First-principles data

- clean a-InGaZnO4 surface, etch step COF2(g) → COF (on 1 Ga and 1 O) + F (on 2 Zn), with the surface's O-Ga and In-O formed (COF2 breaking its C-F bond), periodic slab with a lateral area of 1.16 nm²: r²SCAN+rVV10 (remark: one patch of a glass that a learned potential made) vibrational zero-point correction to the product energy with respect to the infinitely separated reactants 0.06 eV
- (0001) surface of fluorinated α-Al2O3, 15.3 F atoms/nm², ligand transfer F* + AlCl(CH3)2 → CH3* + AlFCl(CH3), which hands CH3 to a top Al atom (originally bonded to 3 O and 3 F; already with 2 CH3 in place of as many F), lateral cell area of 1.37 nm²: r²SCAN+rVV10 (remark: a surface atom is also pulled from its site; other bonds change too) ΔE_ZPE for the reaction, from isolated reactants to isolated products -0.01 eV
- β-Si3N4(0001) surface with 6.0 F atoms and 6.0 NH groups per nm², etch step (*N)2(*NH)SiF + HF(g) + HF(g) → (*N)(*NH)SiF2 + *NH + HF(g) (HF breaking the Si-N back bond (to *N), with a second HF as the proton's relay), periodic slab with a lateral area of 1.50 nm²: r²SCAN+rVV10 (remark: the product has a lower form) ZPE(separated products) − ZPE(separated reactants) 0.12 eV
- Ge(111) capped by a monolayer of H, one on each topmost Ge, etch step (*Ge)GeI3 → *GeI + GeI2(g) (GeI2 leaving; once the site has reacted with 2 HI), lateral cell area of 1.25 nm²: r²SCAN+rVV10 ΔZPE of reaction with the products at infinite separation -0.02 eV